Simulation summary

* LaYSe4 (P4mm): optB86b-vdW net magnetization 0.0 μB/atom
* monoclinic AgS2Sb (C2/c): r2SCAN net magnetization 0.0 μB/atom